Relaxed structures from a DFT study of Ta at the Σ9 (221)[1-10] symmetric tilt grain boundary in fcc Ir

They can include metastable forms and reference structures, such as a clean host or a free molecule. Learned potentials proposed many of the starting structures, and made any amorphous part.

A periodic cell (Ir151Ta), relaxed in r2SCAN with the first 24 atoms held:
152
Lattice="5.4376 8.1564 0 -5.4376 8.1564 0 0 0 24.9579" pbc="T T T"
Ir -3.399 6.175 0.545
Ir -0.68 6.175 0.545
Ir 2.039 6.175 0.545
Ir -0.68 14.331 0.545
Ir -4.758 8.354 1.165
Ir -2.039 8.355 1.165
Ir 0.68 8.355 1.165
Ir 3.399 8.355 1.165
Ir -0.68 2.534 1.722
Ir -3.399 10.689 1.722
Ir -0.68 10.69 1.722
Ir 2.039 10.69 1.722
Ir -2.039 6.612 23.236
Ir 0.68 6.612 23.236
Ir 3.399 6.612 23.236
Ir 0.68 14.768 23.236
Ir -0.68 4.277 23.792
Ir 2.039 4.277 23.792
Ir -0.68 12.433 23.792
Ir 2.039 12.433 23.792
Ir 0.68 2.096 24.413
Ir -2.039 10.253 24.413
Ir 0.68 10.253 24.413
Ir 3.399 10.253 24.413
Ir -2.039 4.754 2.401
Ir 0.68 4.753 2.394
Ir -2.039 12.911 2.405
Ir 0.679 12.908 2.395
Ir -3.403 7.016 3.055
Ir -0.675 7.016 3.054
Ir 2.04 7.021 3.053
Ir -0.68 15.178 3.053
Ir 0.682 1.138 3.68
Ir -2.039 9.292 3.658
Ir 0.678 9.295 3.68
Ir 3.398 9.295 3.678
Ir -0.678 3.392 4.307
Ir 2.04 3.393 4.306
Ir -0.682 11.55 4.306
Ir 2.037 11.549 4.307
Ir -2.039 5.66 4.978
Ir 0.669 5.669 4.95
Ir 3.398 5.655 4.977
Ir 0.689 13.825 4.95
Ir -3.396 7.942 5.604
Ir -0.682 7.942 5.603
Ir 2.036 7.94 5.605
Ir 4.761 7.94 5.606
Ir 0.686 2.031 6.242
Ir -2.038 10.194 6.239
Ir 0.675 10.188 6.242
Ir 3.399 10.187 6.244
Ir -0.677 4.273 6.877
Ir 2.042 4.275 6.883
Ir -0.683 12.432 6.882
Ir 2.037 12.429 6.878
Ir 0.692 6.532 7.493
Ir -2.039 6.558 7.504
Ir 3.399 6.562 7.504
Ir 0.668 14.689 7.494
Ir -3.389 8.836 8.169
Ir -0.687 8.835 8.168
Ir 2.034 8.829 8.174
Ir 4.764 8.829 8.174
Ir 0.684 2.927 8.801
Ir 0.675 11.084 8.801
Ir 3.399 11.084 8.808
Ta -2.04 11.067 8.886
Ir -3.404 5.205 9.422
Ir -0.675 5.205 9.422
Ir 2.039 5.21 9.421
Ir -0.681 13.366 9.42
Ir -4.751 7.485 10.078
Ir -2.039 7.466 10.073
Ir 0.673 7.485 10.078
Ir 3.398 7.475 10.067
Ir -0.684 1.533 10.769
Ir -3.399 9.658 10.778
Ir -0.679 9.658 10.778
Ir 2.043 9.691 10.768
Ir -2.04 3.876 11.304
Ir 0.686 3.881 11.319
Ir 0.672 12.038 11.319
Ir -2.039 12.035 11.352
Ir -3.401 6.056 11.933
Ir -0.678 6.056 11.933
Ir 2.038 6.068 11.936
Ir -0.68 14.225 11.936
Ir 0.677 2.001 13.035
Ir -2.038 10.136 13.035
Ir 0.684 10.158 13.034
Ir 3.399 10.153 13.03
Ir -3.402 7.965 13.642
Ir -0.677 7.965 13.642
Ir 2.04 7.972 13.642
Ir 4.757 7.972 13.642
Ir -2.041 5.632 14.202
Ir 0.679 5.629 14.203
Ir 3.396 5.639 14.208
Ir 0.676 13.785 14.201
Ir -0.681 3.41 14.889
Ir 2.04 3.408 14.886
Ir -0.683 11.565 14.885
Ir 2.038 11.567 14.89
Ir 0.679 1.141 15.538
Ir -2.04 9.293 15.537
Ir 0.679 9.297 15.537
Ir 3.398 9.299 15.537
Ir -3.399 7.021 16.16
Ir -0.68 7.021 16.16
Ir 2.038 7.024 16.159
Ir -0.679 15.181 16.159
Ir -2.04 4.767 16.785
Ir 0.68 4.767 16.788
Ir -2.039 12.925 16.787
Ir 0.678 12.924 16.788
Ir -0.68 2.497 17.457
Ir -3.398 10.653 17.457
Ir -0.681 10.653 17.456
Ir 2.039 10.654 17.457
Ir -4.758 8.368 18.084
Ir -2.04 8.367 18.084
Ir 0.679 8.368 18.084
Ir 3.398 8.368 18.084
Ir -3.399 6.122 18.721
Ir -0.679 6.122 18.721
Ir 2.039 6.122 18.72
Ir -0.68 14.279 18.721
Ir -2.039 3.876 19.357
Ir 0.68 3.876 19.357
Ir -2.039 12.032 19.357
Ir 0.679 12.032 19.357
Ir -0.68 1.59 19.984
Ir -3.399 9.746 19.984
Ir -0.68 9.746 19.984
Ir 2.039 9.746 19.984
Ir -4.758 7.478 20.656
Ir -2.04 7.478 20.654
Ir 0.679 7.478 20.656
Ir 3.398 7.478 20.655
Ir -3.4 5.222 21.281
Ir -0.68 5.222 21.281
Ir 2.039 5.221 21.28
Ir -0.681 13.378 21.281
Ir 0.68 2.946 21.903
Ir -2.039 11.102 21.903
Ir 0.68 11.102 21.902
Ir 3.399 11.102 21.903
Ir -3.397 8.838 22.556
Ir -0.68 8.837 22.556
Ir 2.04 8.838 22.556
Ir 4.759 8.837 22.555

A periodic cell (Ir151Ta), relaxed in r2SCAN with the first 24 atoms held:
152
Lattice="5.4376 8.1564 0 -5.4376 8.1564 0 0 0 24.9579" pbc="T T T"
Ir -3.399 6.175 0.545
Ir -0.68 6.175 0.545
Ir 2.039 6.175 0.545
Ir -0.68 14.331 0.545
Ir -4.758 8.354 1.165
Ir -2.039 8.355 1.165
Ir 0.68 8.355 1.165
Ir 3.399 8.355 1.165
Ir -0.68 2.534 1.722
Ir -3.399 10.689 1.722
Ir -0.68 10.69 1.722
Ir 2.039 10.69 1.722
Ir -2.039 6.612 23.236
Ir 0.68 6.612 23.236
Ir 3.399 6.612 23.236
Ir 0.68 14.768 23.236
Ir -0.68 4.277 23.792
Ir 2.039 4.277 23.792
Ir -0.68 12.433 23.792
Ir 2.039 12.433 23.792
Ir 0.68 2.096 24.413
Ir -2.039 10.253 24.413
Ir 0.68 10.253 24.413
Ir 3.399 10.253 24.413
Ir -2.04 4.756 2.399
Ir 0.68 4.758 2.397
Ir -2.04 12.913 2.402
Ir 0.678 12.915 2.397
Ir -3.399 7.021 3.053
Ir -0.679 7.021 3.053
Ir 2.04 7.022 3.054
Ir -0.68 15.179 3.055
Ir 0.678 1.144 3.672
Ir -2.04 9.295 3.685
Ir 0.681 9.3 3.673
Ir 3.398 9.3 3.676
Ir -0.679 3.4 4.302
Ir 2.037 3.401 4.303
Ir -0.68 11.558 4.303
Ir 2.036 11.556 4.302
Ir -2.04 5.665 4.969
Ir 0.68 5.665 4.968
Ir 3.397 5.666 4.981
Ir 0.677 13.82 4.968
Ir -3.403 7.95 5.601
Ir -0.675 7.951 5.6
Ir 2.04 7.954 5.599
Ir 4.757 7.953 5.599
Ir 0.683 2.046 6.236
Ir -2.039 10.197 6.213
Ir 0.675 10.202 6.236
Ir 3.398 10.201 6.237
Ir -0.678 4.291 6.872
Ir 2.043 4.287 6.885
Ir -0.686 12.443 6.886
Ir 2.036 12.447 6.871
Ir -2.038 6.582 7.495
Ir 0.671 6.582 7.484
Ir 3.4 6.568 7.51
Ir 0.69 14.739 7.484
Ir 2.036 8.843 8.168
Ir 4.76 8.844 8.168
Ir -3.391 8.858 8.168
Ir -0.687 8.857 8.168
Ir 0.684 2.946 8.8
Ir 0.674 11.103 8.801
Ir 3.398 11.098 8.806
Ir -2.041 11.111 8.864
Ir -3.4 5.221 9.409
Ir -0.681 5.22 9.408
Ir 2.05 5.206 9.443
Ir -0.692 13.362 9.445
Ir -4.752 7.476 10.044
Ir 0.672 7.475 10.043
Ir -2.04 7.488 10.066
Ir 3.398 7.482 10.074
Ir -3.407 9.718 10.749
Ir -0.674 1.548 10.756
Ir -0.672 9.717 10.752
Ir 2.035 9.704 10.755
Ir -2.04 3.892 11.33
Ir 0.661 3.869 11.287
Ir 0.697 12.026 11.288
Ta -2.04 12.141 11.528
Ir -3.398 6.069 11.918
Ir -0.682 6.069 11.918
Ir 1.992 6.137 11.929
Ir -0.635 14.294 11.929
Ir 0.691 1.962 13.022
Ir -2.039 10.059 13.025
Ir 0.67 10.118 13.022
Ir 3.399 10.128 13.026
Ir -3.412 7.919 13.669
Ir -0.667 7.918 13.668
Ir 2.048 7.97 13.681
Ir 4.749 7.97 13.682
Ir 3.396 5.598 14.146
Ir -2.042 5.597 14.185
Ir 0.674 5.613 14.205
Ir 0.681 13.767 14.204
Ir -0.676 3.388 14.884
Ir 2.046 3.387 14.866
Ir -0.689 11.544 14.866
Ir 2.033 11.544 14.886
Ir 0.682 1.127 15.544
Ir -2.04 9.266 15.549
Ir 0.675 9.283 15.543
Ir 3.398 9.298 15.56
Ir -3.399 6.998 16.166
Ir -0.679 6.998 16.165
Ir 2.04 7.005 16.164
Ir -0.681 15.161 16.164
Ir -2.04 4.747 16.786
Ir 0.686 4.748 16.785
Ir -2.04 12.911 16.775
Ir 0.673 12.904 16.785
Ir -0.677 2.486 17.46
Ir -3.396 10.643 17.455
Ir -0.682 10.643 17.454
Ir 2.036 10.643 17.46
Ir -4.757 8.355 18.085
Ir -2.04 8.352 18.085
Ir 0.677 8.355 18.085
Ir 3.398 8.356 18.087
Ir -3.399 6.107 18.722
Ir -0.679 6.107 18.722
Ir 2.04 6.11 18.721
Ir -0.68 14.266 18.721
Ir -2.039 3.867 19.36
Ir 0.681 3.867 19.359
Ir -2.039 12.024 19.356
Ir 0.678 12.023 19.359
Ir -0.679 1.581 19.985
Ir -3.4 9.736 19.982
Ir -0.68 9.736 19.982
Ir 2.038 9.737 19.985
Ir -4.759 7.47 20.655
Ir -2.04 7.469 20.654
Ir 0.679 7.47 20.655
Ir 3.398 7.47 20.655
Ir -3.4 5.215 21.282
Ir -0.68 5.215 21.282
Ir 2.039 5.216 21.282
Ir -0.681 13.372 21.283
Ir 0.68 2.941 21.902
Ir -2.039 11.098 21.9
Ir 0.68 11.097 21.902
Ir 3.399 11.098 21.903
Ir -3.397 8.834 22.553
Ir -0.679 8.834 22.553
Ir 2.04 8.834 22.556
Ir 4.759 8.834 22.556

A periodic cell (Ir151Ta), relaxed in r2SCAN with the first 24 atoms held:
152
Lattice="5.4376 8.1564 0 -5.4376 8.1564 0 0 0 24.9579" pbc="T T T"
Ir -3.399 6.175 0.545
Ir -0.68 6.175 0.545
Ir 2.039 6.175 0.545
Ir -0.68 14.331 0.545
Ir -4.758 8.354 1.165
Ir -2.039 8.355 1.165
Ir 0.68 8.355 1.165
Ir 3.399 8.355 1.165
Ir -0.68 2.534 1.722
Ir -3.399 10.689 1.722
Ir -0.68 10.69 1.722
Ir 2.039 10.69 1.722
Ir -2.039 6.612 23.236
Ir 0.68 6.612 23.236
Ir 3.399 6.612 23.236
Ir 0.68 14.768 23.236
Ir -0.68 4.277 23.792
Ir 2.039 4.277 23.792
Ir -0.68 12.433 23.792
Ir 2.039 12.433 23.792
Ir 0.68 2.096 24.413
Ir -2.039 10.253 24.413
Ir 0.68 10.253 24.413
Ir 3.399 10.253 24.413
Ir -2.039 4.756 2.404
Ir 0.679 4.755 2.402
Ir -2.04 12.91 2.414
Ir 0.68 12.913 2.402
Ir -3.399 7.021 3.056
Ir -0.68 7.021 3.056
Ir 2.039 7.021 3.055
Ir -0.679 15.178 3.055
Ir 0.678 1.135 3.674
Ir -2.039 9.293 3.679
Ir 0.681 9.291 3.674
Ir 3.398 9.294 3.684
Ir -0.682 3.393 4.304
Ir 2.033 3.389 4.307
Ir -0.675 11.546 4.307
Ir 2.04 11.549 4.304
Ir 3.398 5.652 4.944
Ir -2.04 5.661 4.977
Ir 0.682 5.664 4.977
Ir 0.676 13.82 4.977
Ir -3.4 7.946 5.605
Ir -0.678 7.945 5.605
Ir 2.041 7.944 5.61
Ir 4.756 7.943 5.609
Ir 0.691 2.042 6.22
Ir -2.039 10.193 6.244
Ir 0.668 10.199 6.22
Ir 3.399 10.188 6.241
Ir -0.676 4.276 6.878
Ir 2.045 4.288 6.881
Ir -0.686 12.444 6.88
Ir 2.035 12.432 6.878
Ir -2.038 6.561 7.508
Ir 0.683 6.562 7.507
Ir 3.399 6.58 7.524
Ir 0.679 14.718 7.507
Ir -3.401 8.825 8.175
Ir -0.677 8.825 8.176
Ir 2.046 8.819 8.191
Ir 4.752 8.819 8.191
Ir 0.674 2.911 8.789
Ir -2.039 11.078 8.798
Ir 0.684 11.066 8.789
Ir 3.398 11.083 8.799
Ir -3.401 5.201 9.423
Ir -0.677 5.2 9.423
Ir 2.052 5.22 9.425
Ir -0.693 13.377 9.424
Ir -4.74 7.46 10.073
Ir -2.04 7.465 10.085
Ir 0.661 7.459 10.072
Ta 3.398 7.485 10.188
Ir -0.678 1.559 10.751
Ir -3.403 9.683 10.759
Ir -0.674 9.684 10.758
Ir 2.038 9.716 10.753
Ir -2.039 3.875 11.305
Ir 0.683 3.873 11.299
Ir -2.04 12.013 11.295
Ir 0.676 12.03 11.299
Ir -3.404 6.041 11.943
Ir -0.676 6.042 11.943
Ir 2.046 5.983 11.971
Ir -0.688 14.139 11.971
Ir 0.685 1.993 13.025
Ir -2.037 10.143 13.025
Ir 0.677 10.15 13.026
Ir 3.4 10.152 13.032
Ir -3.401 7.965 13.638
Ir -0.679 7.964 13.639
Ir 2.045 7.965 13.625
Ir 4.752 7.965 13.626
Ir -2.041 5.636 14.212
Ir 0.667 5.646 14.238
Ir 3.397 5.632 14.229
Ir 0.689 13.802 14.238
Ir -0.681 3.405 14.884
Ir 2.036 3.404 14.886
Ir -0.679 11.561 14.885
Ir 2.038 11.562 14.884
Ir 0.676 1.138 15.533
Ir -2.041 9.296 15.535
Ir 0.682 9.293 15.533
Ir 3.397 9.295 15.534
Ir -3.397 7.027 16.165
Ir -0.682 7.028 16.164
Ir 2.039 7.026 16.16
Ir -0.68 15.182 16.16
Ir -2.039 4.765 16.788
Ir 0.679 4.764 16.788
Ir -2.039 12.92 16.788
Ir 0.68 12.921 16.789
Ir -0.68 2.496 17.456
Ir -3.399 10.652 17.456
Ir -0.68 10.653 17.456
Ir 2.039 10.652 17.456
Ir -4.759 8.369 18.086
Ir -2.04 8.369 18.085
Ir 0.679 8.369 18.086
Ir 3.398 8.37 18.086
Ir -3.399 6.123 18.721
Ir -0.68 6.122 18.721
Ir 2.039 6.123 18.72
Ir -0.681 14.279 18.72
Ir -2.039 3.876 19.358
Ir 0.679 3.875 19.357
Ir -2.039 12.03 19.358
Ir 0.68 12.032 19.357
Ir -0.68 1.591 19.985
Ir -3.399 9.748 19.985
Ir -0.68 9.748 19.985
Ir 2.039 9.747 19.985
Ir -4.758 7.479 20.655
Ir -2.04 7.479 20.655
Ir 0.679 7.479 20.655
Ir 3.398 7.478 20.655
Ir -3.4 5.222 21.28
Ir -0.68 5.222 21.281
Ir 2.038 5.221 21.279
Ir -0.681 13.377 21.279
Ir 0.68 2.946 21.904
Ir -2.039 11.102 21.903
Ir 0.68 11.103 21.904
Ir 3.399 11.103 21.903
Ir -3.398 8.837 22.556
Ir -0.679 8.837 22.556
Ir 2.039 8.837 22.556
Ir 4.759 8.837 22.555

A periodic cell (Ir151Ta), relaxed in r2SCAN with the first 24 atoms held:
152
Lattice="5.4376 8.1564 0 -5.4376 8.1564 0 0 0 24.9579" pbc="T T T"
Ir -3.399 6.175 0.545
Ir -0.68 6.175 0.545
Ir 2.039 6.175 0.545
Ir -0.68 14.331 0.545
Ir -4.758 8.354 1.165
Ir -2.039 8.355 1.165
Ir 0.68 8.355 1.165
Ir 3.399 8.355 1.165
Ir -0.68 2.534 1.722
Ir -3.399 10.689 1.722
Ir -0.68 10.69 1.722
Ir 2.039 10.69 1.722
Ir -2.039 6.612 23.236
Ir 0.68 6.612 23.236
Ir 3.399 6.612 23.236
Ir 0.68 14.768 23.236
Ir -0.68 4.277 23.792
Ir 2.039 4.277 23.792
Ir -0.68 12.433 23.792
Ir 2.039 12.433 23.792
Ir 0.68 2.096 24.413
Ir -2.039 10.253 24.413
Ir 0.68 10.253 24.413
Ir 3.399 10.253 24.413
Ir -2.041 4.753 2.397
Ir 0.681 4.752 2.397
Ir -2.039 12.911 2.401
Ir 0.679 12.91 2.402
Ir -3.399 7.019 3.055
Ir -0.68 7.012 3.061
Ir 2.041 7.019 3.055
Ir -0.68 15.178 3.053
Ir 0.68 1.138 3.677
Ir -2.04 9.296 3.676
Ir 0.681 9.296 3.676
Ir 3.398 9.295 3.677
Ir -0.68 3.392 4.3
Ir 2.04 3.391 4.301
Ir -0.68 11.549 4.311
Ir 2.037 11.547 4.301
Ir -2.042 5.657 4.968
Ir 0.68 5.657 4.968
Ir 3.401 5.659 4.974
Ir 0.675 13.816 4.974
Ir -3.399 7.945 5.603
Ir -0.679 7.939 5.574
Ir 2.04 7.945 5.603
Ir 4.758 7.945 5.6
Ir 0.682 2.036 6.239
Ir -2.039 10.192 6.244
Ir 0.68 10.193 6.244
Ir 3.397 10.192 6.239
Ir -0.68 4.281 6.875
Ir 2.026 4.291 6.851
Ir -0.68 12.428 6.887
Ir 2.052 12.448 6.851
Ir -2.036 6.562 7.497
Ir 0.678 6.561 7.496
Ir 3.397 6.559 7.504
Ir 0.683 14.716 7.504
Ir -3.392 8.832 8.172
Ir -0.678 8.839 8.161
Ir 2.035 8.831 8.172
Ir 4.759 8.835 8.174
Ir 0.682 2.929 8.799
Ir 3.395 11.086 8.799
Ir -2.027 11.061 8.853
Ir 0.666 11.06 8.854
Ir -3.417 5.169 9.411
Ir -0.681 5.205 9.42
Ir 2.056 5.168 9.412
Ir -0.68 13.353 9.42
Ir -4.755 7.47 10.069
Ir -2.054 7.466 10.054
Ir 0.696 7.466 10.053
Ir 3.396 7.47 10.07
Ir -0.68 1.538 10.763
Ta -0.68 9.629 10.813
Ir -3.42 9.689 10.763
Ir 2.061 9.688 10.763
Ir -2.043 3.889 11.314
Ir 0.682 3.889 11.314
Ir -2.034 12.055 11.331
Ir 0.675 12.054 11.328
Ir -3.394 6.079 11.93
Ir -0.68 6.079 11.922
Ir 2.034 6.078 11.93
Ir -0.68 14.233 11.931
Ir 0.683 1.99 13.029
Ir -2.061 10.14 13.039
Ir 0.702 10.141 13.038
Ir 3.398 10.147 13.029
Ir -0.68 7.986 13.627
Ir 4.757 7.968 13.647
Ir -3.402 7.964 13.654
Ir 2.041 7.965 13.653
Ir -2.035 5.635 14.196
Ir 0.672 5.635 14.197
Ir 3.398 5.621 14.198
Ir 0.677 13.777 14.199
Ir -0.681 3.41 14.886
Ir 2.024 3.422 14.902
Ir -0.681 11.557 14.88
Ir 2.052 11.578 14.902
Ir 0.68 1.141 15.539
Ir -2.036 9.293 15.541
Ir 0.675 9.293 15.54
Ir 3.397 9.298 15.539
Ir -3.399 7.02 16.16
Ir -0.68 7.018 16.168
Ir 2.039 7.02 16.16
Ir -0.68 15.176 16.159
Ir -2.04 4.767 16.789
Ir 0.68 4.767 16.789
Ir -2.038 12.922 16.788
Ir 0.678 12.921 16.788
Ir -0.68 2.496 17.459
Ir -3.398 10.651 17.459
Ir -0.68 10.651 17.454
Ir 2.039 10.652 17.46
Ir -4.759 8.366 18.084
Ir -2.04 8.365 18.088
Ir 0.68 8.365 18.087
Ir 3.398 8.366 18.084
Ir -3.398 6.121 18.723
Ir -0.68 6.119 18.721
Ir 2.038 6.122 18.723
Ir -0.68 14.277 18.722
Ir -2.04 3.874 19.359
Ir 0.68 3.874 19.358
Ir -2.039 12.03 19.358
Ir 0.679 12.03 19.357
Ir -0.68 1.588 19.984
Ir -3.4 9.745 19.985
Ir -0.68 9.744 19.983
Ir 2.039 9.745 19.986
Ir -4.758 7.477 20.656
Ir -2.041 7.477 20.658
Ir 0.681 7.478 20.658
Ir 3.398 7.477 20.656
Ir -3.4 5.221 21.282
Ir -0.68 5.222 21.278
Ir 2.039 5.221 21.282
Ir -0.68 13.377 21.281
Ir 0.68 2.946 21.903
Ir -2.039 11.101 21.902
Ir 0.681 11.101 21.902
Ir 3.399 11.102 21.902
Ir -3.398 8.837 22.557
Ir -0.679 8.838 22.556
Ir 2.04 8.838 22.557
Ir 4.759 8.837 22.556

A periodic cell (Ir151Ta), relaxed in r2SCAN with the first 24 atoms held:
152
Lattice="5.4376 8.1564 0 -5.4376 8.1564 0 0 0 24.9579" pbc="T T T"
Ir -3.399 6.175 0.545
Ir -0.68 6.175 0.545
Ir 2.039 6.175 0.545
Ir -0.68 14.331 0.545
Ir -4.758 8.354 1.165
Ir -2.039 8.355 1.165
Ir 0.68 8.355 1.165
Ir 3.399 8.355 1.165
Ir -0.68 2.534 1.722
Ir -3.399 10.689 1.722
Ir -0.68 10.69 1.722
Ir 2.039 10.69 1.722
Ir -2.039 6.612 23.236
Ir 0.68 6.612 23.236
Ir 3.399 6.612 23.236
Ir 0.68 14.768 23.236
Ir -0.68 4.277 23.792
Ir 2.039 4.277 23.792
Ir -0.68 12.433 23.792
Ir 2.039 12.433 23.792
Ir 0.68 2.096 24.413
Ir -2.039 10.253 24.413
Ir 0.68 10.253 24.413
Ir 3.399 10.253 24.413
Ir -2.04 4.758 2.401
Ir 0.679 4.758 2.402
Ir -2.041 12.915 2.399
Ir 0.68 12.915 2.399
Ir -3.398 7.022 3.052
Ir -0.679 7.023 3.055
Ir 2.04 7.022 3.052
Ir -0.679 15.178 3.058
Ir 0.677 1.145 3.674
Ir -2.041 9.3 3.679
Ir 0.681 9.3 3.678
Ir 3.4 9.3 3.674
Ir -0.681 3.4 4.304
Ir 2.039 3.401 4.306
Ir -0.681 11.548 4.281
Ir 2.038 11.557 4.306
Ir -2.042 5.668 4.974
Ir 0.68 5.669 4.975
Ir 3.398 5.669 4.971
Ir 0.678 13.825 4.972
Ir -3.384 7.967 5.58
Ir -0.68 7.957 5.605
Ir 2.026 7.968 5.58
Ir 4.758 7.951 5.602
Ir 0.682 2.04 6.243
Ir -2.037 10.203 6.242
Ir 0.678 10.202 6.241
Ir 3.396 10.197 6.242
Ir -0.679 4.29 6.876
Ir 2.042 4.289 6.876
Ir 2.036 12.445 6.877
Ir -0.68 12.455 6.882
Ir -2.039 6.576 7.498
Ir 0.681 6.575 7.498
Ir 3.4 6.571 7.507
Ir 0.68 14.729 7.507
Ir -3.413 8.816 8.165
Ir -0.679 8.845 8.177
Ir 2.053 8.815 8.165
Ir 4.758 8.841 8.176
Ir 0.682 2.938 8.806
Ir -2.039 11.103 8.805
Ir 0.679 11.103 8.804
Ir 3.395 11.094 8.805
Ir -3.399 5.224 9.423
Ir -0.681 5.217 9.418
Ir 2.038 5.223 9.425
Ta -0.68 13.346 9.45
Ir -4.762 7.475 10.073
Ir -2.041 7.491 10.069
Ir 0.681 7.491 10.069
Ir 3.402 7.476 10.074
Ir -0.68 1.542 10.762
Ir -3.389 9.729 10.757
Ir -0.68 9.726 10.757
Ir 2.029 9.73 10.757
Ir -2.03 3.891 11.316
Ir 0.668 3.892 11.318
Ir -2.072 12.049 11.345
Ir 0.711 12.048 11.343
Ir -3.399 6.069 11.933
Ir -0.681 6.07 11.925
Ir 2.039 6.069 11.933
Ir -0.68 14.209 11.966
Ir 0.686 1.979 13.025
Ir -2.026 10.109 13.031
Ir 0.668 10.11 13.032
Ir 3.393 10.136 13.026
Ir -0.68 7.934 13.661
Ir -3.403 7.951 13.653
Ir 2.042 7.952 13.653
Ir 4.758 7.97 13.655
Ir -2.038 5.61 14.198
Ir 0.674 5.611 14.198
Ir 3.389 5.611 14.209
Ir 0.684 13.767 14.209
Ir -0.681 3.391 14.886
Ir 2.039 3.388 14.884
Ir -0.681 11.541 14.888
Ir 2.036 11.544 14.884
Ir 0.679 1.13 15.542
Ir -2.042 9.279 15.543
Ir 0.679 9.278 15.544
Ir 3.397 9.286 15.542
Ir -3.4 7.006 16.162
Ir -0.68 7.004 16.165
Ir 2.04 7.006 16.161
Ir -0.68 15.163 16.156
Ir -2.041 4.751 16.786
Ir 0.681 4.751 16.786
Ir -2.038 12.907 16.787
Ir 0.677 12.907 16.786
Ir -0.68 2.486 17.459
Ir -3.398 10.642 17.459
Ir -0.68 10.64 17.459
Ir 2.038 10.642 17.459
Ir -4.759 8.356 18.083
Ir -2.039 8.355 18.085
Ir 0.679 8.355 18.085
Ir 3.398 8.356 18.083
Ir -3.399 6.111 18.721
Ir -0.68 6.109 18.721
Ir 2.039 6.111 18.721
Ir -0.68 14.268 18.722
Ir -2.04 3.866 19.358
Ir 0.679 3.866 19.358
Ir -2.039 12.023 19.359
Ir 0.679 12.023 19.359
Ir -0.68 1.581 19.984
Ir -3.399 9.737 19.984
Ir -0.68 9.737 19.985
Ir 2.039 9.737 19.984
Ir -4.759 7.471 20.655
Ir -2.04 7.47 20.656
Ir 0.679 7.471 20.656
Ir 3.398 7.471 20.655
Ir -3.4 5.216 21.281
Ir -0.681 5.216 21.281
Ir 2.039 5.216 21.281
Ir -0.681 13.372 21.281
Ir 0.68 2.942 21.902
Ir -2.039 11.098 21.903
Ir 0.68 11.097 21.903
Ir 3.399 11.098 21.902
Ir -3.398 8.834 22.555
Ir -0.679 8.834 22.557
Ir 2.04 8.834 22.555
Ir 4.758 8.834 22.556
